We ran r2SCAN on tellurium-site phosphorus in SrAgTeF [#129] (substituted fraction x = 1/8) and found that its calculated widest gap near the Fermi level is 1.727 eV and its calculated gap between filled and empty levels is 0.000 eV.
We ran HSE06 on Ca substituting for Sb (site 2 of 2) in hexagonal GeSb4Te7 [P-3m1] (1 in 12) and found that its calculated widest gap near the Fermi level is 0.511 eV and its calculated gap between filled and empty levels is 0.000 eV. Measurements on GeSb4Te7 (amorphous) find an optical gap of 0.5 eV (film, optical transmission).
When cadmium-site indium (site 2 of 5) in Cd5ZnS3Te3 [#8] (substituted fraction x = 1/15) is calculated with HSE06, the calculated widest gap near the Fermi level is 1.106 eV and the calculated gap between filled and empty levels is 0.000 eV.
When thortveitite-type Sc2Ge2O7 [#12] is calculated with HSE06, the calculated widest gap near the Fermi level is 6.367 eV and the calculated gap between filled and empty levels is 6.367 eV.